Computed values

| Formula | Space group | Functional | Remark | Highest-frequency Γ mode without LO–TO splitting [1/cm] |
|---|---|---|---|---|
| RuAgZnSn | F-43m | HSEsol | doubtful: differences from other cells or methods may come from unequal k-meshes, smearings or other settings; without LO-TO splitting | 176 |
| ZrVBi | I4/mmm | HSE12s | without LO-TO splitting | 263 |